Simulation summary

[r2SCAN] Cu3Nb(PO4)4 (Pm, no. 6): mean atomic volume = 12.7 A^3/atom
[r2SCAN] KCaCd2F8 (Pmmm, no. 47): F–F nearest-neighbor distance = 1.91 Å, closest Cd–F contact distance = 2.30 Å, closest Ca–F contact distance = 2.32 Å, closest K–F contact distance = 2.60 Å
[HSE06] AgCuRhO4 (Imma): maximum absolute local magnetic moment on Rh (atomic-sphere integration) = 0.60 μB, maximum absolute local magnetic moment on Cu (atomic-sphere integration) = 0.56 μB, maximum absolute local magnetic moment on O (atomic-sphere integration) = 0.26 μB, maximum absolute local magnetic moment on Ag (atomic-sphere integration) = 0.19 μB
[r2SCAN] CoPdSb4 (P2/m): unsigned quadrupole coupling constant (QCC) of Pd = 62.9 MHz, maximum palladium nuclear quadrupole resonance (NQR) frequency = 16.6 MHz
[HSE06] MgCdP2O7 (C2, no. 5): calculated electronic band gap = 5.77 eV
[r2SCAN shifted to the HSE06 gap] YBi3V4O16 (C222, no. 21): n(0) = 2.23, optical permittivity ε_opt = 4.96, RI at 589 nm = 2.31, long-wavelength refractive-index anisotropy = 0.224, birefringence at 589 nm = 0.259, reciprocal dispersive power = 19
[r2SCAN+rVV10] Sr3Sc2Bi4 (C2/m): Re εr at 633 nm wavelength = 10, dielectric loss factor ε″ at 633 nm wavelength = 8.2
[r2SCAN+U] CaNiO3 (I4/mcm, no. 140): imaginary dielectric function ε2 (interband only) at 3 eV = 4.9, imaginary dielectric function ε2 (interband only) at 5 eV = 2.0
[r2SCAN+rVV10] C10H14CuO4 (P21/c): E_hull = 165 meV/atom, cohesive energy (E_coh) = 4.66 eV atom⁻¹, ρ = 1.75 g/cm³
[r2SCAN] Nb14VPt (P4/mmm): orbital-resolved DOS at EF for Nb 4d (eV⁻¹ per Nb atom) = 0.76, orbital-resolved DOS at EF for V 3d (eV⁻¹ per V atom) = 1.16, orbital-resolved DOS at EF for Pt 5d (eV⁻¹ per Pt atom) = 0.15
[r2SCAN] Sr2MgIn4Ga3 (P-4m2, no. 115): R(450 nm) = 61 %, R(550 nm) = 61 %, R(633 nm) = 62 %, R(650 nm) = 62 %
[r2SCAN] LaRu2Zn3 (P6/mmm, no. 191): width of the hyperbolic region = 0.00 eV, mean interband ε″ (800–2500 nm) = 59